{"formula": "B-doped Cu Σ5 (310)[001] symmetric tilt grain boundary (fcc)", "case": "one solute atom per 0.81 nm²", "xc": "DFT-r2SCAN", "remark": "this method missed its lab check", "solute trapping energy at the most stable trap site relative to an interstitial site in bulk Cu, negative if trapped [eV]": -1.65}